crystal  system  functional  remark  result
amorphous indium zinc oxide with an atomic In:Zn ratio of 1:3  O atom (bonded to 1 In and 3 Zn; 2.17 Å from the defect) at an O vacancy holding two H (charge +2; as one H on metal and a hydroxyl; the missing O was bonded to 1 In and 3 Zn; nearest metals In at 1.9 Å, Zn at 2.2 Å, Zn at 2.2 Å, Zn at 2.3 Å and In at 3.3 Å)  r2SCAN  not checked against measurements; a learned potential made the glass; without the cell's charged background, about 0.2 eV higher per unit of positive charge; with the core hole its sign may differ  initial-state O 1s binding-energy shift (relative to its element's mean in the defect-free film) -0.04 eV; initial-state O 1s binding-energy shift (relative to the same atom without the defect) 0.54 eV
the aqueous cleavage of the Ge-Si bond of GeH(OH)2-SiH3 (a cluster model of SiGe) by HF with H3O⁺  3 further explicit waters, etchant at 1 mol/L, its parts already together, associative path  ωB97M-V/SMD//B3LYP-D4  this method missed its lab check; ωB97M-V's barriers for Ge and SiGe are far above those from measured etch rates  Gibbs energy barrier at 25 °C (largest rise from the reactants or any minimum reached first, even off the path) 177.7 kJ/mol; log10 of the Eyring rate per bond in s⁻¹ (25 °C, 1 mol/L of preassociated etchant) -18.3
m-ZrO2  C_{i}, net magnetization 1 μB (q = -3), 0 μB (q = -4), metastable geometry for q = -3  DD-r²SCAN  one charge is never the lowest (negative U); the same atoms are lower as another defect; such barriers missed their lab check, and real ones can be far lower  classical capture barrier from the configuration-coordinate curves (electron capture at charge -3) 0.22 eV; Marcus capture barrier (electron capture at charge -3) 0.11 eV
uncovered (100) face of Si0.5Ge0.5, reconstructed into asymmetric dimers with primitive (2×2) periodicity  F atom (bonded to Si of the surface; F-surface Si 1.62 Å) of reacted XeF2 (split into Xe (with no bond to the surface) and 2 × F (on Si)), adsorbed at an areal density of 0.82/nm²  r²SCAN+rVV10  one random arrangement of the alloy; other products may be lower  height above the adsorbate-free surface's top heavy atom 1.0 Å
Hf0.25Zr0.75O2 (polar orthorhombic Pca2₁) doped with La on 12.5% of the cation sublattice and charge-balanced by vacancies on 3.12% of O sites  σ = 0, Zr21Hf7La4O62 SQS (one configuration), monodomain, direction 1 = longest axis, direction 3 = +P defined from the fluorite structure  HSE06  not checked against measurements; the polar phase is strongly distorted  elastic constant C44 68 GPa; elastic constant C55 52 GPa; elastic constant C66 73 GPa
Ni at the Σ7 (111) twist grain boundary in fcc Cu  0.86 solute atoms per nm²  r2SCAN  this method missed its lab check; the solute's site lies off the boundary plane  segregation energy from its most stable site in bulk Cu (negative if bound) (most stable site) 0.02 eV
bare (111)-oriented rhodium surface  ordered monolayer of the phosphonic acid C12H24F3O3P (R-PO(OH)2 → RPO3H* + ½ H2, R = 12,12,12-trifluorododecyl), surface density 4.02 molecules per nm², 1 in each cell  r²SCAN+rVV10 on rev-vdW-DF2 geometries  this kind of calculation missed its lab check; such changes were mostly too negative  change in work function on coating -0.61 eV
Si-doped polar orthorhombic Hf0.75Zr0.25O2 (Pca2₁) with Si on 3.12% of cation sites  stress-free boundary conditions, one quasirandom Hf23Zr8SiO64 simulation cell, whole-cell polarization switching that swaps polar and spacer layers  LDA  the same calculation in r2SCAN+rVV10 missed its lab check; another path to the same state is lower; real films switch at far lower fields  intrinsic coercive field from the path's steepest slope (forward) 18.1 MV/cm; intrinsic coercive field from the path's steepest slope (backward) 18.2 MV/cm
InAlP2 (space group P-4m2) in which Be replaces 3.12% of the Al atoms (3.4×10²⁰ cm⁻³)  ordered alloy, neutral dopants in a periodic supercell, undoped r2SCAN lattice parameters, without SOC  TASK on r²SCAN geometries  the same calculation in HSE06 missed its lab check; the band edge that is followed isn't the host's outermost in this method  calculated change in the band gap (undoped host with as many holes in jellium) 0.016 eV
free-standing wurtzite (P6_3mc) AlN(0001) slab with 6 cation layers  2×2 lateral supercell (A = 33 Å²), Cl⁻ anions added on the positive polar face and H⁺ cations on the negative one, 4 per face  r²SCAN on r²SCAN+rVV10 geometries  not checked against measurements; unsure, as the film's gap is nearly or fully closed in r2SCAN+rVV10; includes the effect of the field from its faces' net charge; the bare film is only metastable  energy change from the bare film (per pair of charges put on the faces, taking up HCl, negative if favorable) -3.401 eV
reaction Ru(dmpd)2* → Ru(CH3C(CH)CHC(CH2)CH3)(dmpd)* + H* on Ru(0001) precovered with 5.0 H per nm²  1.59 nm² cell, dmpd: 2,4-dimethylpentadienyl  rev-vdW-DF2  this method missed its lab check on clean surfaces' barriers; the search may have missed a lower arrangement of the layer  activation barrier from the adsorbed reactant 0.22 eV; energy of the transition state less that on the clean surface, both relative to the gas 0.12 eV
amorphous gallium zinc oxide with an atomic Ga:Zn ratio of 1:5  O atom (bonded to 4 Zn; to 5 Zn without the defect; 3.63 Å from the defect) at interstitial H (charge -1; as a hydroxyl; nearest metals Zn at 2.3 Å, Zn at 2.3 Å, Ga at 2.4 Å, Zn at 2.4 Å and Zn at 2.6 Å)  LAK on r²SCAN geometries  such values missed their lab check; a learned potential made the glass; it may ionize in a larger cell; metals trap two of the electrons, and in HSE06 such forms are almost never as stable as charge +1  quadrupole coupling C_Q of ¹⁷O -2.41 MHz